DFT results

ordered BaTa$_{0.5}$Nb$_{0.5}$O$_3$ (Fm$\bar{3}$m) by HSE06 (remark: doubtful: it includes the strain energy of another functional's geometry) => formation enthalpy -2.92 eV/atom
Mo$_3$S$_4$Se$_4$Ta, $\mathrm{P_{S}}$ (site 2 of 4) in a sheet, 1 in 12 by HSE06 => substitution energy 1.77 eV
NO$_5$V$_2$W (Pc), far pair by OFR2 => D(E) averaged from about 0.4 eV below to about 0.4 eV above E$_F$ 0.380 states/eV per atom, spin polarisation near the Fermi level 97.43 %, net spin magnetic moment per cell 6 μ_B, largest local magnetic moment (spin contribution) 1.416 μ_B
Bi$_2$Cs$_3$CuRb$_2$ (R$\bar{3}$m) by r²SCAN (remark: doubtful) => directionally averaged hole effective mass (harmonic mean) 1.145 m_e
InBi (P-6m2), Ge substituting for In, 1 in 18 by r²SCAN (remark: doubtful: the cells may differ in a second way, such as a distortion that only some of them made, so their differences needn't come from the stated change) => D(E) averaged from about 0.4 eV below to about 0.4 eV above E$_F$ 0.480 states/eV per atom
MnP-type NiSi (Pnma), (001) surface, 11.0 Å film by r²SCAN+rVV10 (remark: doubtful: it includes the strain energy of another functional's geometry) => surface energy per unit area 2.29 J/m2
SSiU (P4/nmm) by r²SCAN => D(E) averaged from about 0.2 eV below to about 0.2 eV above E$_F$ 0.706 states/eV per atom, spin polarisation near the Fermi level 58.07 %, largest local magnetic moment (spin contribution) 1.821 μ_B
FeSeS (P21/c), neutral S interstitial, 24-atom cell by LDA => computed energy separation between the highest filled and lowest empty states 0.133 eV
S$_6$Sn$_2$V (R$\bar{3}$) by PET-MAD-S 1.6 (machine-learned potential) (remark: doubtful: it includes the strain energy of another functional's geometry) => formation enthalpy -0.62 eV/atom
Ag$_2$CaSe$_2$ (11$\bar{2}$0) (P$\bar{3}$m1), 8.6 Å film by mBEEF => valence band maximum below the vacuum level 4.99 eV
rock-salt stannous selenide, rhenium dopant on a tin site, 1 of 16 replaced by HSE06 (remark: doubtful: the moment doesn't fit the electron count, so bands are partly filled on this k-mesh) => computed energy separation between the highest filled and lowest empty states 0.000 eV, net spin magnetic moment per cell 4.25 μ_B, largest local magnetic moment (spin contribution) 2.755 μ_B
Ni$_4$YZn$_8$ (C2/m), $\mathrm{Co_{Ni}}$, 1 in 8 by LDA => D(E) averaged from about 0.4 eV below to about 0.4 eV above E$_F$ 0.563 states/eV per atom